First-principles data

We ran r²SCAN on Ga8CoTb2 in P4/mmm and found that its density is 7.97 g/cm³, its energy above competing phases is 18 meV/atom and its states at Fermi level is 0.32 per eV per atom.
We ran r2SCAN+rVV10 on Rb2CsBP2 in C2/c and found that its density is 3.14 g/cm³, its energy above competing phases is 1 meV/atom and its cohesive energy is 3.20 eV/atom.
When Al4NiSr in Pmma is calculated with r²SCAN, the density is 3.69 g/cm³, the energy above competing phases is 15 meV/atom, the cohesive energy is 3.89 eV/atom and the states at Fermi level is 0.27 per eV per atom.
When ordered Mg0.5Cd0.5Se in Pna21 is calculated with r²SCAN, the density is 4.44 g/cm³, the energy above competing phases is 2 meV/atom and the cohesive energy is 3.08 eV/atom.